Simulation summary

Calculations on the neutral scandium self-interstitial (Sc<sub>i</sub>) in monoclinic Br<sub>6</sub>MgSc<sub>2</sub> (C2/m, No. 12) (27-atom cell) with r2SCAN+D3(BJ) yield a density of states within about 0.4 eV of the Fermi level of 0.440 states/eV per atom.

With r2SCAN, we obtain for a neutral B interstitial in Zr5Rh2Pt (Fmmm) (32-atom cell) a density of states within about 0.4 eV of the Fermi level of 1.006 states/eV per atom.

With HSE06, we obtain for Al substituting for Co in LaCo2 (Fd-3m) (1 in 16) (remark: doubtful: the cells may be in different spin or electronic states, so their differences needn't come from the stated change) a density of states within about 0.4 eV of the Fermi level of 0.518 states/eV per atom, a spin polarisation near the Fermi level of -15.13 %, a net spin moment of the cell of 20.61 μB and a largest spin moment on one atom of 2.051 μB.

Calculations on bismuth replacing sulfur (Bi<sub>S</sub>) (next to 1 Mo and 2 Ti) in monoclinic Mo<sub>3</sub>S<sub>2</sub>Se<sub>6</sub>Ti (Cm, No. 8) (1 in 4) with SCAN+rVV10 yield a density of states within about 0.4 eV of the Fermi level of 0.293 states/eV per atom.

Calculations on orthorhombic B<sub>4</sub>FeW<sub>7</sub> (Imma, No. 74) (middle pair) with r2SCAN+rVV10 yield a density of states within about 0.4 eV of the Fermi level of 0.462 states/eV per atom, a spin polarisation near the Fermi level of -9.62 %, a net spin moment of the cell of 4.599 μB and a largest spin moment on one atom of 2.469 μB.

Calculations on copper replacing nickel (Cu<sub>Ni</sub>) in trigonal H<sub>6</sub>K<sub>2</sub>NiPd (P-3m1, No. 164) (1 in 6) with r2SCAN+rVV10 yield a density of states within about 0.4 eV of the Fermi level of 0.102 states/eV per atom.

Calculations on the neutral titanium vacancy (V<sub>Ti</sub>) (6-fold site) in hexagonal GeN<sub>2</sub>Ti<sub>3</sub> (P6<sub>3</sub>/mmc, No. 194) (48-atom cell) with HSE03 yield a density of states within about 0.4 eV of the Fermi level of 0.385 states/eV per atom.

Calculations on a neutral carbon interstitial defect (C<sub>i</sub>) in tetragonal Al<sub>4</sub>Mo<sub>2</sub>Sc (I4/mmm, No. 139) (28-atom cell) with LAK yield a density of states within about 0.4 eV of the Fermi level of 0.392 states/eV per atom.

With HSE06, we obtain for aluminum replacing silicon (Al<sub>Si</sub>) in tetragonal dihafnium silicide (I4/mcm, No. 140) (1 in 8) a density of states within about 0.4 eV of the Fermi level of 0.349 states/eV per atom.

Calculations on Pb substituting for Ga in CaYRhGa (Amm2) (25% Pb) with r2SCAN yield a density of states within about 0.4 eV of the Fermi level of 0.669 states/eV per atom.

With vdW-DF-C09, we obtain for Au4InP10 (R3m) a density of states within about 0.4 eV of the Fermi level of 0.278 states/eV per atom.

Calculations on a neutral nitrogen interstitial defect (N<sub>i</sub>) in cubic Hg<sub>4</sub>Ni (Im-3m, No. 229) (25-atom cell) with HSE06 yield a density of states within about 0.4 eV of the Fermi level of 0.256 states/eV per atom.